{"compound": "surface reaction CHCHCCHCHO(ads) + O(ads) → CHCHCCHCO(ads) + OH(ads) on Cu(111)", "method": "harmonic transition-state theory on r2SCAN+rVV10//rev-vdW-DF2", "remark": "the same calculation in rev-vdW-DF2 missed its lab check on barriers", "common logarithm of the rate constant of the forward reaction in s⁻¹ per site, at 200 °C and unit coverages": 1.7, "common logarithm of the rate constant of the forward reaction in s⁻¹ per site, at 300 °C and unit coverages": 3.7, "common logarithm of the rate constant of the forward reaction in s⁻¹ per site, at 400 °C and unit coverages": 5.2, "lg(k_rev/s⁻¹) at 300 °C, site-normalised, unit coverages": 1.7}
{"compound": "the reaction CH3C(CH)O* + O* → CH3C(C)O* + OH* on Co(0001)", "method": "harmonic transition-state theory on r2SCAN+rVV10//rev-vdW-DF2", "remark": "the same calculation in rev-vdW-DF2 missed its lab check on barriers", "common logarithm of the rate constant of the forward reaction in s⁻¹ per site, at 200 °C and unit coverages": 0.5, "common logarithm of the rate constant of the forward reaction in s⁻¹ per site, at 300 °C and unit coverages": 2.7, "common logarithm of the rate constant of the forward reaction in s⁻¹ per site, at 400 °C and unit coverages": 4.3, "lg(k_rev/s⁻¹) at 300 °C, site-normalised, unit coverages": 8.7}
{"compound": "the reaction Ru(C2H5)* → Ru* + C2H5* on Ru(10-11)", "method": "harmonic transition-state theory on r2SCAN+rVV10//rev-vdW-DF2", "remark": "the same calculation in rev-vdW-DF2 missed its lab check on barriers; an earlier saddle may be higher", "200 °C forward rate constant, log10(k/s⁻¹)": 6.5, "300 °C forward rate constant, log10(k/s⁻¹)": 7.4, "400 °C forward rate constant, log10(k/s⁻¹)": 8.1, "lg(k_rev/s⁻¹) at 300 °C, site-normalised, unit coverages": 8.3}
{"compound": "loss of one CH₃CH(CH₂)CH₃ ligand from Al(CH₃CH(CH₂)CH₃)2(acac)* to form Al(CH₃CH(CH₂)CH₃)(acac)* and CH₃CH(CH₂)CH₃* on the Al/Sc termination of Al₃Sc(111)", "system": "acac: acetylacetonate", "method": "harmonic transition-state theory on rev-vdW-DF2", "remark": "this method missed its lab check on barriers", "200 °C forward rate constant, log10(k/s⁻¹)": 1.4, "300 °C forward rate constant, log10(k/s⁻¹)": 3.5, "400 °C forward rate constant, log10(k/s⁻¹)": 5.0, "lg(k_rev/s⁻¹) at 300 °C, site-normalised, unit coverages": 0.3, "reactive sticking coefficient at 300 °C (log10)": -3.0}
{"compound": "elementary step cyclo[C(CHC)CCHCHCH]* → cyclo[C(CHC)CCCHCH]* + H* on the Rh(211) surface", "method": "harmonic transition-state theory on optB88-vdW//rev-vdW-DF2", "remark": "the same calculation in rev-vdW-DF2 missed its lab check on barriers", "200 °C forward rate constant, log10(k/s⁻¹)": 6.5, "300 °C forward rate constant, log10(k/s⁻¹)": 7.7, "400 °C forward rate constant, log10(k/s⁻¹)": 8.5, "lg(k_rev/s⁻¹) at 300 °C, site-normalised, unit coverages": 7.8}
{"compound": "the reaction Mo((CH3)3CN)2* → Mo(CH3C(CH2)(CH3)N)((CH3)3CN)* + H* on Si-terminated hexagonal MoSi2(10-11)", "method": "harmonic transition-state theory on r2SCAN+rVV10//rev-vdW-DF2", "remark": "the same calculation in rev-vdW-DF2 missed its lab check on barriers", "200 °C forward rate constant, log10(k/s⁻¹)": -0.3, "300 °C forward rate constant, log10(k/s⁻¹)": 2.0, "400 °C forward rate constant, log10(k/s⁻¹)": 3.7, "lg(k_rev/s⁻¹) at 300 °C, site-normalised, unit coverages": -0.1}
{"compound": "reaction Ti(N(CH3)2)3* → Ti(N(CH3)2)2* + N(CH3)2* on N/Ti-terminated TiN(100)", "method": "harmonic transition-state theory on RPBE//rev-vdW-DF2", "200 °C forward rate constant, log10(k/s⁻¹)": -1.7, "300 °C forward rate constant, log10(k/s⁻¹)": 1.0, "400 °C forward rate constant, log10(k/s⁻¹)": 2.9, "lg(k_rev/s⁻¹) at 300 °C, site-normalised, unit coverages": 5.5}
{"compound": "reaction of adsorbed MoONCl with adsorbed H to produce adsorbed MoON and HCl on the Mo/N-terminated (001) surface of β-Mo₂N", "method": "harmonic transition-state theory on r2SCAN+rVV10//rev-vdW-DF2", "remark": "the same calculation in rev-vdW-DF2 missed its lab check on barriers; only an estimate, as no saddle converged", "common logarithm of the rate constant of the forward reaction in s⁻¹ per site, at 200 °C and unit coverages": -15.4, "common logarithm of the rate constant of the forward reaction in s⁻¹ per site, at 300 °C and unit coverages": -10.4, "common logarithm of the rate constant of the forward reaction in s⁻¹ per site, at 400 °C and unit coverages": -6.9, "lg(k_rev/s⁻¹) at 300 °C, site-normalised, unit coverages": 10.4}
{"compound": "surface reaction MoO₂(CH₃)Br(ads) + H(ads) → MoO₂Br(ads) + CH₄(ads) on Mo(321)", "method": "harmonic transition-state theory on RPBE//rev-vdW-DF2", "remark": "only an estimate, as no saddle converged", "common logarithm of the rate constant of the forward reaction in s⁻¹ per site, at 200 °C and unit coverages": -1.9, "common logarithm of the rate constant of the forward reaction in s⁻¹ per site, at 300 °C and unit coverages": 0.7, "common logarithm of the rate constant of the forward reaction in s⁻¹ per site, at 400 °C and unit coverages": 2.5, "lg(k_rev/s⁻¹) at 300 °C, site-normalised, unit coverages": -0.6}
{"compound": "reaction Ir(EtCp)(chd)* → Ir(cyclo[CH2CHCHCHCHCH])(EtCp)* + H* on Ir(211)", "system": "chd: 1,3-cyclohexadiene", "method": "harmonic transition-state theory on RPBE//rev-vdW-DF2", "remark": "DFT didn't follow the whole path", "200 °C forward rate constant, log10(k/s⁻¹)": 11.5, "300 °C forward rate constant, log10(k/s⁻¹)": 11.7, "400 °C forward rate constant, log10(k/s⁻¹)": 11.8, "lg(k_rev/s⁻¹) at 300 °C, site-normalised, unit coverages": 0.3, "reactive sticking coefficient at 300 °C (log10)": 0.0}
{"compound": "the reaction CH3NHCH2CH2* → CH3NHCH2CH* + H* on Ni/Si-terminated NiSi(111)", "method": "harmonic transition-state theory on r2SCAN+rVV10//rev-vdW-DF2", "remark": "the same calculation in rev-vdW-DF2 missed its lab check on barriers", "200 °C forward rate constant, log10(k/s⁻¹)": -2.6, "300 °C forward rate constant, log10(k/s⁻¹)": 0.1, "400 °C forward rate constant, log10(k/s⁻¹)": 2.1, "lg(k_rev/s⁻¹) at 300 °C, site-normalised, unit coverages": -3.7}
{"compound": "the reaction Si2H6* → 2 SiH3* on Si-terminated PtSi(011) (axes b < a < c)", "method": "harmonic transition-state theory on r2SCAN+rVV10//rev-vdW-DF2", "remark": "the same calculation in rev-vdW-DF2 missed its lab check on barriers", "200 °C forward rate constant, log10(k/s⁻¹)": 7.2, "300 °C forward rate constant, log10(k/s⁻¹)": 8.0, "400 °C forward rate constant, log10(k/s⁻¹)": 8.6, "lg(k_rev/s⁻¹) at 300 °C, site-normalised, unit coverages": -7.5, "reactive sticking coefficient at 300 °C (log10)": -3.9}
{"compound": "reaction TiBr4* + Si* → TiBr3* + SiBr* on Si-terminated C49-TiSi2(021) (axes a < c < b)", "method": "harmonic transition-state theory on rev-vdW-DF2", "remark": "this method missed its lab check on barriers; the path may rise further; only an estimate, as no saddle converged", "common logarithm of the rate constant of the forward reaction in s⁻¹ per site, at 200 °C and unit coverages": 10.3, "common logarithm of the rate constant of the forward reaction in s⁻¹ per site, at 300 °C and unit coverages": 10.6, "common logarithm of the rate constant of the forward reaction in s⁻¹ per site, at 400 °C and unit coverages": 10.8}
{"compound": "surface reaction H₂* + Br* → HBr* + H* on the Si-terminated TaSi₂(101̄2) surface", "method": "harmonic transition-state theory on optB88-vdW//rev-vdW-DF2", "remark": "the same calculation in rev-vdW-DF2 missed its lab check on barriers; a lower path, on which other bonds change too, may exist", "common logarithm of the rate constant of the forward reaction in s⁻¹ per site, at 200 °C and unit coverages": -3.5, "common logarithm of the rate constant of the forward reaction in s⁻¹ per site, at 300 °C and unit coverages": -1.2, "common logarithm of the rate constant of the forward reaction in s⁻¹ per site, at 400 °C and unit coverages": 0.4, "lg(k_rev/s⁻¹) at 300 °C, site-normalised, unit coverages": 9.2}
{"compound": "the reaction Al(C2H5)(Cp)* → Al(C2H5)* + (Cp)* on Al-terminated γ-TiAl(110)", "method": "harmonic transition-state theory on r2SCAN+rVV10//rev-vdW-DF2", "remark": "the same calculation in rev-vdW-DF2 missed its lab check on barriers; no saddle was found on the path; the slab's lower magnetic state isn't used", "200 °C forward rate constant, log10(k/s⁻¹)": 11.7, "300 °C forward rate constant, log10(k/s⁻¹)": 12.1, "400 °C forward rate constant, log10(k/s⁻¹)": 12.4, "lg(k_rev/s⁻¹) at 300 °C, site-normalised, unit coverages": 9.5}
{"compound": "the reaction SiCl2F* → SiClF* + Cl* on Ni-terminated δ-Ni2Si(100) (axes b < a < c)", "method": "harmonic transition-state theory on optB88-vdW//rev-vdW-DF2", "remark": "the same calculation in rev-vdW-DF2 missed its lab check on barriers; only an estimate, as no saddle converged", "200 °C forward rate constant, log10(k/s⁻¹)": 7.9, "300 °C forward rate constant, log10(k/s⁻¹)": 8.7, "400 °C forward rate constant, log10(k/s⁻¹)": 9.3, "lg(k_rev/s⁻¹) at 300 °C, site-normalised, unit coverages": 8.5}
{"compound": "N(CH₃)₂* + N₂H₄* -> HN(CH₃)₂* + NH₂NH* on Hf/N-terminated HfN (100)", "method": "harmonic transition-state theory on optB88-vdW//rev-vdW-DF2", "remark": "the same calculation in rev-vdW-DF2 missed its lab check on barriers; the program warned about an electronic state; a lower minimum lies just before the saddle", "common logarithm of the rate constant of the forward reaction in s⁻¹ per site, at 200 °C and unit coverages": 13.0, "common logarithm of the rate constant of the forward reaction in s⁻¹ per site, at 300 °C and unit coverages": 13.1, "common logarithm of the rate constant of the forward reaction in s⁻¹ per site, at 400 °C and unit coverages": 13.1}
{"compound": "*CH₃C(CH)CH₂ → *CH₃C(CH)CH + *H on the Al/Ni-terminated NiAl(110) facet", "method": "harmonic transition-state theory on rev-vdW-DF2", "remark": "this method missed its lab check on barriers", "200 °C forward rate constant, log10(k/s⁻¹)": 7.7, "300 °C forward rate constant, log10(k/s⁻¹)": 8.7, "400 °C forward rate constant, log10(k/s⁻¹)": 9.5, "lg(k_rev/s⁻¹) at 300 °C, site-normalised, unit coverages": 7.8}
{"compound": "elementary step Al(CH₃CH(CH₂)CH₃)3* + Ta(CH₃)₃Cl₂* → Al(CH₃CH(CH₂)CH₃)3Cl* + Ta(CH₃)₃Cl* over Al₃Ta(110) with Al termination", "method": "harmonic transition-state theory on r2SCAN+rVV10//rev-vdW-DF2", "remark": "the same calculation in rev-vdW-DF2 missed its lab check on barriers; an adsorbed state has a lower form, perhaps behind a barrier; a lower minimum lies just before the saddle", "common logarithm of the rate constant of the forward reaction in s⁻¹ per site, at 200 °C and unit coverages": 12.9, "common logarithm of the rate constant of the forward reaction in s⁻¹ per site, at 300 °C and unit coverages": 12.4, "common logarithm of the rate constant of the forward reaction in s⁻¹ per site, at 400 °C and unit coverages": 12.1}
{"compound": "surface step cyclo[CH(SiCl)CHCHCHCH]* → (Cp)* + SiCl* on the Ru/Si-terminated CsCl-type RuSi(110) surface", "method": "harmonic transition-state theory on optB88-vdW//rev-vdW-DF2", "remark": "the same calculation in rev-vdW-DF2 missed its lab check on barriers", "200 °C forward rate constant, log10(k/s⁻¹)": 4.7, "300 °C forward rate constant, log10(k/s⁻¹)": 6.2, "400 °C forward rate constant, log10(k/s⁻¹)": 7.2, "lg(k_rev/s⁻¹) at 300 °C, site-normalised, unit coverages": 9.7}
{"compound": "decomposition of adsorbed Ir(cyclo[C(CHCH₃)CHCHCHCH]) to an adsorbed iridium atom and adsorbed cyclo[C(CHCH₃)CHCHCHCH] on the IrAl(110) surface terminated by both aluminum and iridium", "method": "harmonic transition-state theory on r2SCAN+rVV10//rev-vdW-DF2", "remark": "the same calculation in rev-vdW-DF2 missed its lab check on barriers; a much lower path may exist", "200 °C forward rate constant, log10(k/s⁻¹)": -3.3, "300 °C forward rate constant, log10(k/s⁻¹)": -0.4, "400 °C forward rate constant, log10(k/s⁻¹)": 1.7, "lg(k_rev/s⁻¹) at 300 °C, site-normalised, unit coverages": 6.7}